Calculated properties

Compound; System; Method; Remark; Ti 2p3/2 binding energy (referenced to the Fermi level, calibrated to one measured line) [eV]
clean TiN(100); "surface Ti atom (bonded to 5 N, and to Cl of the adsorbate; 0.1 Å below the adsorbate-free surface's top heavy atom; one of 2 alike) beside intact adsorbed SiMe2Cl2, adsorbate coverage of 0.86 per nm²"; PBEsol ΔSCF on r2SCAN+rVV10 geometries; "its lab check passed, but had no case like this; partly dissociated, with a bond stretched by over 18%; its calibration, in a metal, may not carry over; at best metastable, as a reacted form is lower"; 454.81